Relaxed structures from a DFT study of interstitial O near the interface of Al2SiO5 on GaN(0001)

They can include metastable forms and reference structures, such as a clean host or a free molecule. Learned potentials proposed many of the starting structures, and made any amorphous part.

A periodic cell (Al30Ga75H4N75O77Si15, charge -1, net moment 1 μB), relaxed in HSE06:
276
Lattice="11.4785 0 0 -0.4415 11.47 0 0.5053 -0.5656 23.5528" pbc="T T T"
N 11.18 4.753 0.001
N 5.004 6.273 0.011
N 1.051 10.129 0.032
N 0.611 1.684 0.06
N 2.755 3.968 0.14
N 10.288 7.844 0.107
N 9.453 10.874 0.085
N 3.697 0.924 0.218
N 8.104 5.572 0.172
Ga 8.549 0.75 0.446
Ga 5.521 1.505 0.415
Ga 3.64 7.496 0.513
Ga 5.864 9.807 0.521
Ga 10.752 2.994 0.613
Ga 7.669 3.733 0.556
Ga 4.565 4.529 0.62
Ga 1.411 5.277 0.641
Ga 6.715 6.821 0.632
Ga 2.864 10.524 0.572
Ga 2.323 2.211 0.732
Ga 9.894 6 0.673
Ga 0.608 8.322 0.659
Ga 8.948 9.097 0.702
Ga -0.256 11.405 0.693
N 5.459 1.45 2.437
N 8.511 0.685 2.46
N 7.637 3.74 2.537
N 3.638 7.558 2.53
N 5.874 9.879 2.496
N 2.797 10.614 2.549
N 10.742 2.972 2.593
N 4.553 4.497 2.584
N 1.458 5.288 2.6
N 9.859 6.045 2.624
N 6.748 6.824 2.599
N 0.589 8.339 2.595
N 8.967 9.108 2.626
N -0.3 11.387 2.621
N 2.345 2.2 2.655
Ga 6.763 0.182 3.141
Ga 3.702 0.923 3.177
Ga 8.958 2.464 3.155
Ga 5.88 3.226 3.163
Ga 2.789 4.007 3.213
Ga 11.175 4.756 3.222
Ga 8.069 5.53 3.187
Ga 4.974 6.298 3.175
Ga 1.909 7.061 3.229
Ga 10.297 7.829 3.233
Ga 7.182 8.603 3.201
Ga 4.114 9.331 3.162
Ga 1.038 10.121 3.228
Ga 9.389 10.905 3.2
Ga 0.57 1.703 3.252
N 6.748 0.183 5.115
N 3.67 0.932 5.146
N 8.955 2.464 5.124
N 5.861 3.228 5.126
N 4.968 6.297 5.139
N 4.1 9.354 5.132
N 0.572 1.698 5.201
N 2.771 3.994 5.17
N 11.17 4.76 5.172
N 8.065 5.529 5.151
N 1.891 7.067 5.179
N 10.289 7.842 5.182
N 7.178 8.605 5.156
N 1.019 10.129 5.179
N 9.395 10.896 5.155
Ga 11.599 -0.085 5.821
Ga 8.511 0.694 5.779
Ga 5.424 1.454 5.775
Ga 2.346 2.208 5.808
Ga 10.714 2.976 5.784
Ga 7.627 3.734 5.758
Ga 4.539 4.512 5.77
Ga 1.457 5.276 5.796
Ga 9.84 6.042 5.764
Ga 6.729 6.809 5.764
Ga 3.664 7.576 5.793
Ga 0.58 8.35 5.817
Ga 8.945 9.113 5.787
Ga 5.851 9.874 5.785
Ga 2.787 10.624 5.809
N 8.515 0.693 7.733
N 5.402 1.465 7.726
N 10.714 2.979 7.736
N 7.617 3.731 7.714
N 4.519 4.515 7.724
N 1.455 5.283 7.743
N 9.845 6.043 7.709
N 6.714 6.808 7.718
N 3.655 7.579 7.741
N 8.938 9.107 7.742
N 5.836 9.879 7.744
N 11.58 -0.086 7.786
N 2.328 2.206 7.784
N 0.582 8.37 7.77
N 2.768 10.625 7.777
Ga 6.739 0.205 8.344
Ga 11.168 4.764 8.343
Ga 8.062 5.535 8.287
Ga 10.285 7.834 8.337
Ga 3.663 0.925 8.417
Ga 0.542 1.702 8.393
Ga 8.954 2.476 8.373
Ga 5.837 3.253 8.36
Ga 2.768 4.011 8.395
Ga 4.948 6.288 8.389
Ga 1.898 7.069 8.385
Ga 7.163 8.592 8.359
Ga 4.079 9.339 8.437
Ga 9.365 10.877 8.42
Ga 1.007 10.153 8.458
N 8.07 5.544 10.209
N 6.735 0.239 10.265
N 8.964 2.494 10.335
N 5.816 3.273 10.308
N 11.175 4.761 10.289
N 4.921 6.267 10.342
N 1.886 7.073 10.316
N 10.304 7.821 10.267
N 7.139 8.579 10.307
N 3.661 0.918 10.391
N 0.516 1.702 10.359
N 2.741 4.015 10.367
N 4.069 9.311 10.4
N 9.32 10.864 10.401
N 0.986 10.198 10.455
Ga 7.603 3.79 10.847
Ga 9.832 6.045 10.808
Ga 6.709 6.774 10.85
Ga 5.428 1.474 10.947
Ga 2.303 2.208 10.89
Ga 0.569 8.354 10.916
Ga 5.847 9.904 10.91
Ga 8.459 0.723 10.982
Ga 10.716 3.019 10.98
Ga 1.427 5.319 10.957
Ga 8.919 9.022 10.984
Ga 11.494 -0.052 11.052
Ga 4.501 4.516 11.051
Ga 3.623 7.526 11.113
Ga 2.807 10.599 11.142
H 9.049 8.632 12.463
O 9.761 5.664 12.632
O 6.753 6.304 12.611
O 5.94 10.453 12.607
O 2.264 2.047 12.748
O 7.575 3.795 12.693
O 0.897 8.353 12.708
O 5.491 1.827 12.808
O 1.136 5.505 12.844
O 11.087 0.38 12.908
O 8.381 1.081 12.855
O 11.134 3.176 12.881
O 4.138 4.152 12.919
O 3.523 7.053 12.884
O 3.176 10.454 12.942
Al 8.167 5.416 13.444
Al 0.63 1.778 13.526
Al 7.148 2.249 13.457
Al 11.091 4.863 13.484
Al 3.891 2.216 13.591
Al 2.16 6.597 13.834
Al 9.511 0.151 13.925
O 8.097 10.069 13.95
Si 6.407 10.063 14.067
Al 6.295 7.006 14.191
Si 0.528 8.867 14.178
Si 4.257 4.736 14.462
O 8.07 7.019 14.469
O 5.854 8.61 14.45
O 10.462 8.862 14.486
Si 2.808 10.815 14.456
O 1.271 10.24 14.599
O 3.56 0.9 14.702
O 8.778 4.512 14.812
O 5.516 5.601 14.843
Al 8.792 8.587 14.757
O 1.187 7.577 15.011
O 7.209 2.317 15.14
O 4.162 3.214 15.117
O 2.897 5.423 15.108
O 0.877 1.688 15.168
O 11.13 5.417 15.204
O 5.996 11.077 15.218
O 9.71 0.577 15.552
O 3.469 10.28 15.928
Si 9.709 4.931 16.002
Al 11.536 6.878 16.348
O 8.295 9.05 16.311
Al 1.064 1.131 16.748
Al 3.864 2.283 16.664
Si 6.852 2.324 16.662
Al 5.087 11.015 16.686
O 9.543 6.342 16.815
O 5.45 1.417 16.894
O 10.014 3.74 16.985
Al 2.619 4.966 17.029
O 1.513 3.586 17.149
Al 9.586 0.939 17.203
O 11.107 8.342 17.165
O 0.676 10.827 17.219
O 2.767 1.072 17.308
O 6.626 3.756 17.314
O 1.353 6.254 17.379
Al 2.523 10.691 17.47
O 6.545 6.801 17.628
O 7.921 1.532 17.652
O 3.973 3.778 17.695
O 3.758 6.513 17.704
Si 7.935 9.552 17.73
O 11.172 1.591 17.788
O 6.349 10.039 17.786
Al 11.453 3.385 17.9
Al 8.276 6.73 18.089
Si 0.242 9.482 18.053
O 8.819 10.879 18.245
O 1.885 9.065 18.254
O 4.088 10.792 18.301
Al 2.309 7.328 18.45
Si 5.199 6.799 18.488
Al 5.503 3.969 18.619
O 8.293 8.384 18.79
O 8.682 5.431 19.182
Al 5.267 9.908 19.218
O 4.808 8.183 19.285
O 11.204 4.313 19.391
O 10.91 9.812 19.37
Al 7.658 1.794 19.542
O 9.196 2.711 19.517
O 5.358 5.506 19.495
O 6.174 2.775 19.782
Si 9.594 4.287 19.781
Al 9.448 10.531 19.945
O 7.188 0.14 20.035
O 2.041 6.865 20.044
H 3.322 1.242 20.679
O 9.948 0.419 20.988
O 5.463 9.908 21.026
O 8.113 9.699 21.112
O 1.569 -0.468 21.246
O 2.785 1.832 21.21
O 11.587 2.414 21.346
O 2.114 4.527 21.329
O 9.431 7.285 21.301
O 6.268 7.387 21.34
O 2.968 9.093 21.314
O 7.797 2.136 21.402
O 9.822 4.144 21.413
Si 6.846 10.75 21.411
Al 9.691 2.128 21.474
Si 6.53 3.217 21.543
O 4.898 3.825 21.498
Al 11.668 4.221 21.531
O 7.109 4.717 21.486
Al 5.596 5.685 21.501
Si 2.273 6.21 21.494
O 3.952 6.541 21.519
Al 4.589 8.311 21.497
O 0.278 8.587 21.517
O 0.362 6.047 21.566
Al 7.881 7.961 21.649
Al 1.157 1.107 21.74
Si 1.54 9.566 21.807
Al 3.305 3.39 21.863
Si 10.888 7.301 21.919
H 10.004 10.309 22.621
H 8.591 4.984 22.699
N 7.281 -0.4 23.17
N 6.376 2.739 23.392
N 2.309 6.477 23.395
N 9.533 1.95 23.469
N 7.762 8.034 23.547
N 4.644 8.7 23.466

A periodic cell (Al30Ga75H4N75O77Si15, charge -2), relaxed in HSE06:
276
Lattice="11.4785 0 0 -0.4415 11.47 0 0.5053 -0.5656 23.5528" pbc="T T T"
N 3.694 0.914 0.032
N 11.193 4.727 0.014
N 5.018 6.278 0.033
N 7.262 8.592 0.003
N 1.052 10.11 0.047
N 0.635 1.68 0.095
N 10.293 7.821 0.116
N 9.46 10.864 0.083
N 2.787 3.98 0.17
N 8.113 5.557 0.185
Ga 8.55 0.736 0.444
Ga 5.492 1.49 0.421
Ga 3.642 7.494 0.511
Ga 5.865 9.802 0.514
Ga 10.771 2.963 0.606
Ga 7.673 3.715 0.557
Ga 4.575 4.528 0.622
Ga 1.431 5.251 0.641
Ga 6.729 6.814 0.64
Ga 2.869 10.55 0.561
Ga 2.364 2.201 0.709
Ga 9.908 5.976 0.674
Ga 0.613 8.311 0.661
Ga 8.96 9.088 0.696
Ga -0.245 11.408 0.679
N 5.465 1.441 2.438
N 8.519 0.675 2.463
N 7.647 3.73 2.544
N 3.646 7.553 2.536
N 5.881 9.874 2.496
N 2.807 10.616 2.542
N 2.369 2.189 2.648
N 10.75 2.961 2.6
N 4.571 4.494 2.598
N 1.466 5.279 2.61
N 9.867 6.034 2.63
N 6.759 6.819 2.608
N 0.597 8.331 2.601
N 8.976 9.101 2.624
N -0.292 11.378 2.622
Ga 6.768 0.179 3.135
Ga 8.97 2.454 3.15
Ga 3.714 0.918 3.176
Ga 0.592 1.696 3.232
Ga 5.889 3.214 3.159
Ga 2.802 3.994 3.199
Ga 11.185 4.744 3.217
Ga 8.077 5.52 3.183
Ga 4.982 6.293 3.173
Ga 1.916 7.051 3.224
Ga 10.305 7.821 3.225
Ga 7.19 8.601 3.193
Ga 4.116 9.331 3.151
Ga 1.05 10.118 3.213
Ga 9.401 10.901 3.192
N 6.756 0.179 5.116
N 8.962 2.458 5.125
N 5.869 3.221 5.129
N 4.974 6.293 5.143
N 4.107 9.351 5.13
N 3.68 0.928 5.151
N 0.584 1.694 5.194
N 2.781 3.988 5.166
N 11.178 4.753 5.171
N 8.072 5.523 5.151
N 1.9 7.062 5.177
N 10.296 7.838 5.179
N 7.184 8.602 5.152
N 1.029 10.126 5.173
N 9.402 10.895 5.151
Ga 0.131 -0.086 5.807
Ga 8.518 0.689 5.774
Ga 5.432 1.45 5.775
Ga 2.354 2.206 5.803
Ga 10.724 2.968 5.772
Ga 7.634 3.727 5.751
Ga 4.546 4.506 5.764
Ga 1.468 5.269 5.783
Ga 9.849 6.035 5.752
Ga 6.736 6.807 5.753
Ga 3.67 7.573 5.785
Ga 0.591 8.348 5.802
Ga 8.951 9.112 5.772
Ga 5.857 9.872 5.777
Ga 2.795 10.622 5.802
N 8.52 0.692 7.732
N 5.409 1.464 7.731
N 10.719 2.973 7.728
N 7.621 3.725 7.711
N 4.523 4.51 7.724
N 1.463 5.279 7.731
N 9.851 6.04 7.698
N 6.72 6.809 7.71
N 3.659 7.576 7.737
N 8.94 9.111 7.727
N 5.842 9.878 7.74
N 11.586 -0.086 7.776
N 2.336 2.207 7.788
N 0.594 8.37 7.756
N 2.778 10.625 7.773
Ga 6.745 0.202 8.343
Ga 11.179 4.758 8.325
Ga 8.066 5.531 8.267
Ga 10.29 7.839 8.302
Ga 7.171 8.592 8.347
Ga 3.669 0.925 8.416
Ga 0.548 1.702 8.386
Ga 8.96 2.475 8.369
Ga 5.842 3.252 8.359
Ga 2.77 4.014 8.399
Ga 4.954 6.285 8.375
Ga 1.9 7.06 8.376
Ga 4.086 9.336 8.427
Ga 1.015 10.156 8.44
Ga 9.372 10.878 8.41
N 8.072 5.542 10.188
N 10.306 7.836 10.223
N 6.74 0.237 10.267
N 8.967 2.495 10.336
N 5.821 3.277 10.312
N 11.18 4.759 10.264
N 4.927 6.265 10.327
N 1.88 7.062 10.31
N 7.15 8.58 10.298
N 3.668 0.918 10.396
N 0.519 1.707 10.353
N 2.736 4.025 10.378
N 4.078 9.307 10.39
N 0.994 10.207 10.434
N 9.326 10.869 10.393
Ga 9.845 6.059 10.746
Ga 7.609 3.794 10.844
Ga 6.715 6.774 10.826
Ga 5.437 1.476 10.949
Ga 2.306 2.212 10.885
Ga 0.566 8.36 10.873
Ga 5.855 9.899 10.906
Ga 11.502 -0.048 11.041
Ga 8.466 0.723 10.981
Ga 10.721 3.03 10.979
Ga 1.404 5.317 10.999
Ga 8.932 9.023 10.969
Ga 4.5 4.521 11.051
Ga 3.621 7.518 11.086
Ga 2.812 10.592 11.134
H 9.098 8.643 12.446
O 9.776 5.752 12.554
O 6.764 6.297 12.586
O 5.977 10.43 12.607
O 2.264 2.06 12.741
O 7.6 3.805 12.703
O 0.869 8.389 12.66
O 5.512 1.834 12.812
O 3.523 7.003 12.842
O 11.091 0.384 12.9
O 8.384 1.074 12.863
O 11.127 3.192 12.865
O 4.147 4.141 12.928
O 1.07 5.497 12.888
O 3.194 10.39 12.928
Al 8.22 5.431 13.385
Al 0.625 1.803 13.511
Al 7.164 2.253 13.465
Al 3.897 2.222 13.584
Al 10.955 4.869 13.566
Al 2.185 6.546 13.816
Al 9.524 0.142 13.922
O 8.141 10.037 13.944
Si 0.561 8.894 14.133
Si 6.447 10.04 14.067
Al 6.315 6.981 14.173
O 8.09 6.971 14.445
O 5.89 8.586 14.445
Si 2.817 10.804 14.43
Si 4.277 4.718 14.475
O 10.515 8.774 14.525
O 3.578 0.881 14.647
O 9.202 4.51 14.588
O 1.252 10.293 14.552
O 5.552 5.572 14.834
Al 8.83 8.538 14.772
O 1.354 7.67 14.967
O 7.256 2.404 15.148
O 4.165 3.2 15.129
O 2.931 5.428 15.118
O 0.869 1.713 15.154
O 6.024 11.066 15.208
O 11.215 5.591 15.287
O 9.717 0.564 15.549
O 3.462 10.272 15.906
Si 9.78 5.012 16.007
Al 0.313 6.977 16.284
O 8.285 9.053 16.288
Al 1.049 1.1 16.715
Al 3.868 2.3 16.7
Si 6.861 2.337 16.668
Al 5.095 11.002 16.672
O 9.27 6.313 16.765
O 5.459 1.423 16.861
O 10.068 3.79 16.953
Al 2.668 4.983 17.077
Al 9.581 0.92 17.205
O 1.542 3.623 17.163
O 11.127 8.294 17.163
O 0.669 10.801 17.201
O 2.757 1.065 17.256
O 6.632 3.765 17.327
O 1.44 6.296 17.409
Al 2.529 10.699 17.468
O 7.921 1.522 17.644
O 4 3.794 17.712
O 3.788 6.525 17.747
O 6.516 6.828 17.662
Si 7.925 9.53 17.716
O 11.172 1.593 17.758
O 6.344 10.023 17.775
Al 11.476 3.387 17.894
Al 8.224 6.697 18.131
Si 0.241 9.46 18.053
O 8.812 10.858 18.224
O 1.889 9.073 18.266
O 4.101 10.796 18.268
Al 2.369 7.359 18.517
Si 5.201 6.831 18.551
Al 5.525 3.985 18.652
O 8.295 8.376 18.782
O 8.696 5.432 19.233
O 4.788 8.228 19.321
Al 5.291 9.99 19.256
O 11.211 4.284 19.398
O 10.889 9.782 19.354
O 9.178 2.711 19.497
O 5.371 5.52 19.53
Al 7.658 1.77 19.566
O 6.192 2.787 19.789
Si 9.601 4.266 19.799
Al 9.421 10.493 19.932
O 7.105 0.106 20.002
O 2.043 6.853 20.08
O 9.758 0.406 20.928
O 8.095 9.67 21.098
O 5.465 9.907 21.069
O 1.389 -0.509 21.32
O 9.429 7.268 21.318
O 6.266 7.378 21.345
O 2.953 9.136 21.316
O 2.891 1.754 21.351
O 7.78 2.11 21.407
O 11.578 2.341 21.363
O 9.837 4.095 21.426
O 2.136 4.502 21.357
Si 6.858 10.754 21.416
Al 9.696 2.098 21.485
O 4.91 3.85 21.527
Al 11.694 4.158 21.543
O 7.124 4.71 21.511
Al 5.596 5.675 21.535
Si 2.281 6.175 21.523
O 3.953 6.55 21.542
Al 4.574 8.324 21.498
O 0.297 8.524 21.517
Si 6.523 3.214 21.554
O 0.353 5.994 21.577
Al 1.331 1.151 21.742
Al 7.876 7.943 21.66
Si 1.509 9.563 21.819
Al 3.319 3.299 21.858
Si 10.891 7.257 21.925
H 4.038 0.431 22.576
H 10.028 10.299 22.62
H 8.589 4.971 22.71
N 7.292 -0.405 23.178
N 6.384 2.728 23.409
N 2.31 6.461 23.411
N 9.539 1.932 23.477
N 4.64 8.698 23.475

A periodic cell (Al30Ga75H4N75O76Si15), relaxed in r2SCAN:
275
Lattice="11.4785 0 0 -0.4415 11.47 0 0.5053 -0.5656 23.5528" pbc="T T T"
N 11.187 4.76 0
N 1.074 10.132 0.018
N 2.737 3.934 0.116
N 4.998 6.269 0.072
N 10.306 7.849 0.092
N 9.441 10.853 0.105
N 3.683 0.923 0.157
N 8.114 5.568 0.167
Ga 5.463 1.49 0.386
Ga 8.551 0.756 0.461
Ga 3.636 7.518 0.526
Ga 5.887 9.806 0.519
Ga 2.888 10.57 0.539
Ga 2.287 2.138 0.61
Ga 10.758 2.996 0.622
Ga 7.665 3.729 0.556
Ga 4.526 4.494 0.594
Ga 1.429 5.26 0.631
Ga 6.736 6.822 0.622
Ga 9.906 6.008 0.671
Ga 0.629 8.329 0.65
Ga 8.953 9.078 0.71
Ga -0.256 11.377 0.703
N 5.461 1.454 2.436
N 8.514 0.689 2.46
N 7.636 3.741 2.531
N 3.643 7.562 2.533
N 5.883 9.877 2.491
N 2.801 10.61 2.542
N 2.324 2.189 2.595
N 10.737 2.974 2.593
N 4.545 4.499 2.57
N 1.459 5.287 2.591
N 9.86 6.047 2.619
N 6.747 6.821 2.591
N 0.593 8.337 2.587
N 8.966 9.099 2.628
N -0.301 11.375 2.625
Ga 6.765 0.183 3.135
Ga 3.692 0.929 3.139
Ga 5.879 3.225 3.15
Ga 0.565 1.699 3.238
Ga 8.956 2.466 3.159
Ga 2.774 3.986 3.183
Ga 11.176 4.757 3.22
Ga 8.073 5.528 3.184
Ga 4.973 6.295 3.172
Ga 1.908 7.058 3.225
Ga 10.303 7.828 3.235
Ga 7.184 8.6 3.205
Ga 4.12 9.338 3.159
Ga 1.044 10.116 3.225
Ga 9.387 10.899 3.202
N 6.744 0.184 5.107
N 3.661 0.934 5.123
N 8.95 2.466 5.122
N 5.854 3.229 5.114
N 2.766 3.986 5.149
N 8.062 5.531 5.145
N 4.964 6.295 5.133
N 4.097 9.355 5.127
N 0.568 1.696 5.189
N 11.167 4.761 5.167
N 1.89 7.065 5.175
N 10.288 7.841 5.181
N 7.174 8.602 5.156
N 1.017 10.126 5.176
N 9.389 10.895 5.153
Ga 11.596 -0.087 5.818
Ga 8.508 0.694 5.779
Ga 5.414 1.453 5.764
Ga 2.34 2.204 5.803
Ga 10.712 2.976 5.783
Ga 7.623 3.736 5.755
Ga 4.531 4.51 5.763
Ga 1.455 5.273 5.79
Ga 9.839 6.042 5.767
Ga 6.726 6.807 5.768
Ga 3.66 7.575 5.792
Ga 0.579 8.348 5.82
Ga 8.944 9.11 5.79
Ga 5.848 9.875 5.785
Ga 2.783 10.627 5.805
N 8.51 0.692 7.73
N 5.396 1.465 7.715
N 10.71 2.978 7.733
N 7.61 3.732 7.71
N 4.512 4.514 7.716
N 1.452 5.281 7.738
N 9.84 6.042 7.71
N 6.71 6.808 7.718
N 3.652 7.579 7.737
N 8.934 9.104 7.743
N 5.832 9.879 7.741
N 11.576 -0.088 7.782
N 2.323 2.205 7.777
N 0.578 8.368 7.771
N 2.764 10.624 7.772
Ga 6.734 0.205 8.344
Ga 11.163 4.762 8.347
Ga 8.057 5.535 8.294
Ga 10.281 7.831 8.345
Ga 3.658 0.925 8.417
Ga 0.537 1.7 8.395
Ga 8.949 2.475 8.373
Ga 5.83 3.251 8.359
Ga 2.762 4.008 8.395
Ga 4.943 6.288 8.391
Ga 1.896 7.068 8.389
Ga 7.159 8.591 8.364
Ga 4.075 9.339 8.44
Ga 9.36 10.876 8.422
Ga 1.003 10.152 8.461
N 8.064 5.545 10.215
N 6.73 0.237 10.265
N 8.956 2.492 10.335
N 5.81 3.271 10.305
N 11.169 4.76 10.292
N 4.916 6.268 10.342
N 1.885 7.072 10.32
N 10.299 7.82 10.276
N 7.136 8.581 10.311
N 3.656 0.917 10.39
N 0.511 1.698 10.36
N 2.737 4.012 10.365
N 4.066 9.312 10.401
N 9.314 10.861 10.402
N 0.983 10.194 10.458
Ga 9.826 6.043 10.821
Ga 5.424 1.471 10.95
Ga 2.297 2.207 10.892
Ga 7.596 3.788 10.851
Ga 6.702 6.775 10.858
Ga 0.566 8.35 10.926
Ga 5.843 9.903 10.917
Ga 8.455 0.719 10.987
Ga 10.708 3.015 10.982
Ga 1.425 5.316 10.958
Ga 8.915 9.022 10.995
Ga 11.49 -0.058 11.056
Ga 4.498 4.517 11.053
Ga 3.623 7.528 11.122
Ga 2.802 10.599 11.146
H 9.039 8.642 12.47
O 9.752 5.661 12.649
O 6.737 6.312 12.621
O 5.938 10.456 12.613
O 7.567 3.796 12.697
O 0.9 8.339 12.721
O 5.491 1.817 12.811
O 2.26 2.042 12.752
O 1.138 5.503 12.844
O 11.084 0.363 12.911
O 8.382 1.074 12.862
O 11.123 3.167 12.884
O 4.138 4.152 12.912
O 3.532 7.061 12.895
O 3.184 10.459 12.941
Al 0.624 1.768 13.523
Al 7.148 2.245 13.46
Al 11.097 4.857 13.48
Al 8.15 5.421 13.455
Al 3.892 2.214 13.588
Al 2.153 6.609 13.834
Al 9.512 0.137 13.931
O 8.088 10.059 13.972
Si 6.396 10.064 14.078
Al 6.278 7.017 14.205
Si 0.519 8.868 14.19
Si 4.255 4.737 14.458
O 8.057 7.032 14.486
O 5.828 8.619 14.479
O 10.451 8.874 14.497
Si 2.806 10.814 14.458
O 1.265 10.245 14.598
O 3.559 0.904 14.714
O 8.709 4.517 14.842
Al 8.785 8.591 14.795
O 5.511 5.603 14.859
O 1.169 7.571 15.027
O 7.217 2.303 15.146
O 4.17 3.213 15.114
O 2.884 5.417 15.097
O 0.852 1.664 15.169
O 11.108 5.389 15.204
O 6.001 11.089 15.229
O 9.706 0.558 15.565
O 3.467 10.27 15.923
Si 9.682 4.907 16.004
Al 11.512 6.857 16.358
O 8.308 9.052 16.361
Al 3.852 2.26 16.645
Si 6.857 2.321 16.666
Al 5.081 11.02 16.689
Al 1.058 1.114 16.752
O 9.547 6.323 16.828
O 5.452 1.417 16.908
O 9.986 3.699 16.977
Al 2.606 4.949 16.997
O 1.503 3.567 17.099
Al 9.596 0.94 17.214
O 11.081 8.321 17.184
O 0.656 10.807 17.215
O 2.76 1.052 17.295
O 6.628 3.753 17.328
O 1.341 6.234 17.381
Al 2.507 10.682 17.468
O 3.757 6.49 17.647
O 6.548 6.8 17.586
O 7.935 1.546 17.674
O 3.955 3.758 17.686
O 11.179 1.584 17.808
Si 7.951 9.563 17.782
O 6.368 10.07 17.832
Al 11.454 3.384 17.874
Al 8.27 6.732 18.082
Si 0.237 9.463 18.057
O 1.884 9.044 18.245
O 4.078 10.766 18.28
O 8.862 10.885 18.288
Si 5.193 6.772 18.425
Al 2.318 7.311 18.423
Al 5.474 3.928 18.61
O 8.267 8.372 18.838
O 8.639 5.413 19.177
Al 5.207 9.827 19.174
O 11.217 4.377 19.326
O 4.782 8.128 19.261
O 10.933 9.794 19.394
Al 7.692 1.854 19.543
O 5.356 5.491 19.46
O 9.271 2.706 19.555
O 6.181 2.778 19.807
Si 9.632 4.325 19.76
O 2.123 6.847 20.034
Al 9.503 10.552 19.989
O 7.488 0.197 20.118
O 5.534 9.923 20.948
O 10.354 0.416 21.1
O 1.661 -0.415 21.221
H 2.955 1.817 21.225
O 8.214 9.727 21.169
O 11.625 2.494 21.311
O 2.147 4.516 21.329
O 9.475 7.276 21.269
O 6.293 7.391 21.313
O 3.012 9.099 21.288
O 7.849 2.224 21.419
O 9.861 4.216 21.399
Al 5.59 5.684 21.369
Si 6.896 10.745 21.423
Al 9.708 2.248 21.484
O 4.884 3.863 21.515
O 7.1 4.746 21.503
Si 2.304 6.193 21.498
O 3.99 6.546 21.534
Al 4.621 8.328 21.508
O 0.319 8.617 21.506
Si 6.519 3.23 21.564
Al 11.722 4.255 21.552
O 0.417 6.075 21.551
Al 7.924 7.954 21.619
Al 0.621 0.872 21.671
Al 3.284 3.262 21.803
Si 1.591 9.607 21.784
Si 10.927 7.326 21.904
H 9.98 10.246 22.642
H 8.618 4.992 22.693
N 7.289 -0.401 23.171
N 6.37 2.74 23.387
N 2.333 6.473 23.396
N 1.023 1.075 23.548
N 9.539 1.959 23.455
N 7.775 8.02 23.524
N 4.667 8.707 23.454
